We ran HSE06 hybrid DFT on the In_Ga–Va_N pair in gallium nitride (charge +2, spin 1/2, about Cs symmetry, nucleus: Ga with 4 N at 1.94 to 1.95 Å, 3.29 Å from the atom with the most spin, mean of 2 alike) (remark: rough, as it's sensitive to the k-mesh; the isotropic part lacks core polarization) and found that its smallest-magnitude principal value of the ⁶⁹Ga hyperfine tensor is 14.9 MHz, its gallium-69 hyperfine parameter along the principal axis of second-strongest coupling is 15.4 MHz and its ⁶⁹Ga principal hyperfine coupling constant (largest in magnitude) is 20.2 MHz.